First-principles data

Ni₃PdSn₃ in Cm, No. 8; LDA (remark: doubtful: it includes the strain energy of another functional's geometry); E_f: -0.25 eV per atom